| Formula | Symmetry | System | Theory | Remark | Quadrupole coupling eQVzz/h of ¹⁴N [MHz] | Net spin on the atom (in its Voronoi cell) [electrons] |
|---|---|---|---|---|---|---|
| beta-Si3N4 | P63/m | As on Si's site, charge -2, spin 1/2, about C1 symmetry, nucleus: N with 2 Si at 1.71 Å and 1 As at 1.91 Å, 1.91 Å from the atom with the most spin | r²SCAN on HSE06 geometries | this charge is never the stable one | -2.97 | 0.052 |
| w-aluminium nitride | - | silicon substituting for nitrogen, charge +2, spin 3/2, about C3v symmetry, nucleus: N with 4 Al at 1.86 to 1.91 Å, 2.94 Å from the atom with the most spin, mean of 3 alike | r²SCAN on HSE06 geometries | - | -0.32 | 0.111 |